Compound; Case; Theory; Theoretical smallest direct gap [eV]; measured
chalcopyrite ZnSiAs2; at 1.5 GPa; HSE06; 1.761; ZnSiAs2 (chalcopyrite, I-42d) at ambient pressure: smallest direct gap = 2.13 eV (300 K, A transition, pseudodirect material)